## TiReS2Se2 (P-6m2)
PBEsol results
density of states within about 0.2 eV of the Fermi level: 0.567 states/eV per atom

## PdFeCo3Ni3 (P4mm)
PBE results
density of states within about 0.2 eV of the Fermi level: 1.032 states/eV per atom
spin polarisation near the Fermi level: -68.13 %
largest spin moment on one atom: 2.714 μB

## AgPb2Sn2 (Ccc2)
PBEsol+D3(BJ) results
density of states within about 0.2 eV of the Fermi level: 0.534 states/eV per atom

## rock-salt hafnium nitride (Fm-3m), under biaxial strain of -1.5% in the (001) plane
LDA+SOC results
density of states within about 0.2 eV of the Fermi level: 0.291 states/eV per atom
mean Fermi velocity: 10.99 10⁵ m/s